First-principles data

With PET-MAD (a learned potential), we obtain for O2 on 1/4 ML O/Ag(111) a dissociation barrier of O2 of 0.75 eV and an O2 dissociative chemisorption energy of 0.0172 eV. Calculations on O2 on a one-atom-thick Ru overlayer on Re(0001) in the presence of 3/4 ML of O adatoms with PET-MAD (a learned potential) yield a dissociation barrier of O2 of 0.00 eV and an O2 dissociative chemisorption energy of -4.34 eV.